Computed values

formula, symmetry, case, lab value, method, remark, result
BeZnTe₂, Pmn2₁, -, -, WC, -, theoretical E_gap 2.06 eV
SnGeCO6, P312, -, -, r²SCAN, -, formation energy per atom -0.91 eV atom⁻¹
SrGaB₂O₆, R3̄, -, -, TM, doubtful: it includes the strain energy of another functional's geometry, formation energy per atom -2.29 eV atom⁻¹
NbWSe₂Te₂, P3m1, -, -, r²SCAN+rVV10, without LO-TO splitting, highest Γ-point phonon frequency 291 1/cm
monoclinic AlNbO₄, -, -2% equibiaxial strain in (001), "unstrained AlNbO4 (C2/m): static permittivity = 12 (ceramic, microwave frequency)", r²SCAN, -, static dielectric constant ε0 11.4
Pd₅In, P6̄m2, -, -, r²SCAN, -, "mean density of states in a window of roughly ±0.2 eV centred on EF 1.417 states/eV per atom; Drude plasma energy ħω_p averaged over directions 3.801 eV; basal-plane Drude plasma energy ħω_p 4.153 eV; ħω_p,c 2.974 eV; orientationally averaged ρλ figure of merit 11.20 10⁻¹⁶ Ω m²; ρλ figure of merit for basal-plane transport 9.202 10⁻¹⁶ Ω m²"
ZrTiAu, I4mm, -, -, GGA-PBEsol, -, ρλ figure of merit for basal-plane transport 19.63 10⁻¹⁶ Ω m²; ρλ product along [001] 19.52 10⁻¹⁶ Ω m²; Poisson's ratio (Voigt–Reuss–Hill average) 0.335; longitudinal wave speed cL in a polycrystal 4.544 km s⁻¹; transverse elastic wave velocity in the polycrystal 2.265 km s⁻¹; θD^el 286.1 K
AgCu₂PS₄, Pmn2₁, -1.6% equibiaxial strain in (001), -, r²SCAN, without LO-TO splitting, highest Γ-point phonon frequency 512 1/cm
PbGe₃Si, Imm2, +3% uniaxial deformation along [010], -, r²SCAN, -, mean atomic volume 25.8 A^3/atom
ordered C₂Ge₁.₅Si₁.₅, Imm2, -, -, HISS, -, mean density of states in a window of roughly ±0.2 eV centred on EF 0.080 states/eV per atom
KInO₂, R3̄m, -, -, r²SCAN, -, formation energy per atom -1.81 eV atom⁻¹
PdNi2AgSn2, Cmmm, +1.6% biaxial strain in the (100) plane, -, PET-OMat-S (machine-learned potential), -, ΔE vs. the undeformed cell 4.107 meV per atom; average in-plane stress (tensile positive) 2.288 GPa
Ti₂IrSi₂, Immm, -, -, HSE, -, lowest zone-center optical phonon frequency (negative if imaginary) 134.0 1/cm
L12 TiCo₃, -, -1.2% equibiaxial strain in (111), -, MACE-MPA-0 (machine-learned potential), -, ΔE vs. the undeformed cell 4.201 meV per atom; average in-plane stress (tensile positive) -4.918 GPa
Ga₂AlBP₄, P4̄2m, same cell size and shape as Ga₂AlBAs₄, -, PET-OMat-S (machine-learned potential), without LO-TO splitting, highest Γ-point phonon frequency 482 1/cm
Zr₃Pt₂NiGa₃, P6̄2m, -, -, r²SCAN, -, mean density of states in a window of roughly ±0.2 eV centred on EF 0.228 states/eV per atom
Ga₄NP₃, P3m1, -, -, vdW-DF3-opt2, -, formation energy per atom -0.26 eV atom⁻¹
Mg2PbSe4, I-42m, -, -, LDA, -, theoretical E_gap 0.28 eV
TiOsAl2, F-43m, -, -, LDA, -, theoretical minimum direct energy gap 0.281 eV
TiIr, Cmmm, -, -, HSE, -, transverse elastic wave velocity in the polycrystal 2.565 km s⁻¹; θD^el 350.0 K
PdIn₂F₆, Fm3̄m, -, -, LDA, -, bulk modulus 31 GPa
ordered HgSi₀.₇₅Ge₀.₂₅Te, P3m1, -, -, rVV10, -, mean atomic volume 28.7 A^3/atom
NaBTiO₄, I4̄, -, -, HSE, -, theoretical minimum direct energy gap 5.939 eV
Fr₂CdH₄, I4/mmm, -, -, GGA-PBEsol, -, theoretical minimum direct energy gap 1.565 eV
HfNi₄Cu, F4̄3m, same cell size and shape as TaNi₄Cu, -, GGA-PBEsol, -, theoretical E_gap 0.00 eV
Ge2MnTe4, C2/m, -, -, MACE-MPA-0 (machine-learned potential), -, bulk modulus 33 GPa
CaLuS₂, P4/mmm, -, -, HSE, -, mean density of states in a window of roughly ±0.2 eV centred on EF 0.234 states/eV per atom; average electron speed at the Fermi level 9.588 10⁵ m/s
In₂SnS, I4̄2d, +2.25% uniaxial deformation along [110], -, HSE, -, "ΔE vs. the undeformed cell 2.979 meV per atom; uniaxial stress (+ tensile, − compressive) 1.314 GPa"
ZrTiCu, P4/mmm, -, -, r²SCAN+SOC, -, mean atomic volume 17.2 A^3/atom
RbAlS2, C2/c, -, -, r²SCAN, -, effective mass of electrons 0.34 mₑ
Hf₂CuNi, Amm2, same cell size and shape as Hf₂PtNi, -, HSE12s, -, mean density of states in a window of roughly ±0.2 eV centred on EF 0.780 states/eV per atom; average electron speed at the Fermi level 2.658 10⁵ m/s
HfTiAuCu, P4mm, -, -, r²SCAN, -, ρλ figure of merit for basal-plane transport 11.17 10⁻¹⁶ Ω m²; ρλ product along [001] 20.19 10⁻¹⁶ Ω m²